compound	symmetry	method	result
Na2Ca3PbO6	C2/m	r²SCAN shifted to the HSE06 gap	real part of the refractive index for E ∥ b at 589 nm 2.00; n(589 nm) for E ⊥ bc 2.01; nc(589 nm) 2.05
C₄H₈Cl₂O₂Sn	P2₁/c, #14	r²SCAN+rVV10 shifted to the HSE06 gap	589 nm refractive index for polarization 3° off the c-axis 1.66; refractive index at 589 nm for light polarized almost perpendicular to the bc plane 1.69; real part of the refractive index for E ∥ b at 589 nm 1.73